DFT results

Calculations on monoclinic Ni2La2O5 in C2/c, #15 with HISS yield a largest atomic spin magnetic moment of 1.736 Bohr magnetons. With HSE12s, we obtain for a 2D slab of monoclinic PVS4 in C2/m, #12 (layer number N = 1) a largest atomic spin magnetic moment of 1.866 Bohr magnetons. Calculations on a (111) film of Cs2MnBr6 (about 12 Å thick (on the ordered crystal's own axes), with Rb for the outermost Cs) with PBEsol yield a largest atomic spin magnetic moment of 2.957 Bohr magnetons. With HSEsol, we obtain for the (10-10) surface of trigonal Co4MoNb in P-3m1, #164 (thickness t = 4.0 Å) (remark: doubtful) a largest atomic spin magnetic moment of 1.933 Bohr magnetons.